[r²SCAN] RhCa2SbO6 in P21/c, 121Sb Mössbauer spectrum: isomeric shift of Sb referred to InSb = 7.60 mm/s, Sb quadrupole interaction eQV_zz = 0.95 mm/s, electric field gradient V_zz at Sb = -2.16 ×10²¹ V/m², asymmetry parameter of the electric field gradient at Sb = 0.13
[r²SCAN] BaYPd4In2 in P-6m2: DOS at E_F = 0.48 per eV per atom
[r2SCAN+U] IrMnAc2O8 in P-1: formation energy from the elements = -2.3 eV/atom
[r²SCAN] Ni2CaSb2 in I4/mmm: imaginary part of the interband dielectric function at 0.5 eV = 29, imaginary part of the interband dielectric function at 0.75 eV = 16, imaginary part of the interband dielectric function at 1 eV = 10, imaginary part of the interband dielectric function at 1.25 eV = 13, imaginary part of the interband dielectric function at 1.5 eV = 14, imaginary part of the interband dielectric function at 2 eV = 14